Simulation summary

When a neutral Mg vacancy in B2 LuMg (simulation box of 32 atoms) is calculated with DFT (r2SCAN), the mean outward shift of the defect site's first shell of neighbours is -0.060 Å and the largest shift of a host atom is 0.072 Å.